crystal & symmetry & system & method & remark & ⁵¹V isotropic HFCC [MHz] & dipolar ⁵¹V hyperfine coupling T (A∥ = a$_{iso}$ + 2T) [MHz] \\
\hline
B1 magnesium oxide & - & vanadium substituting for Mg, charge +1, spin 1, about D4h symmetry, nucleus: V with 6 O at 2.02 to 2.08 Å, part of the defect and with the most spin & HSE06 & transition-metal guests' couplings missed their lab check; the orbital term is left out, and may be large & -128 & 53.4 \\
4H-SiC & P63mc & vanadium (V, which isn't a vacancy) on Si's site next to interstitial F, 4H polytype, charge -1, spin 1/2, on the hexagonal site of Si, about Cs symmetry, nucleus: V with 1 F at 1.89 Å and 4 C at 1.99 to 2.03 Å, part of the defect and with the most spin & r²SCAN on HSE06 geometries & transition-metal guests' couplings missed their lab check; the orbital term is left out, and may be large & -23.4 & -81.0 \\
anatase titanium dioxide & I4$_{1}$/amd, No. 141 & vanadium substituting for Ti, charge -1, spin 1, about C2v symmetry, nucleus: V with 6 O at 1.93 to 2.07 Å, part of the defect and with the most spin & PBEsol on HSE06 geometries & transition-metal guests' couplings missed their lab check; the orbital term is left out, and may be large & -93.8 & 39.9 \\
sinoite (disilicon dinitride oxide) & - & vanadium substituting for Si, charge -2, spin 3/2, about C1 symmetry, nucleus: V with 1 O at 1.92 Å and 3 N at 2.04 to 2.05 Å, part of the defect and with the most spin & HSE06 & transition-metal guests' couplings missed their lab check; the orbital term is left out, and may be large & -96.0 & 9.18 \\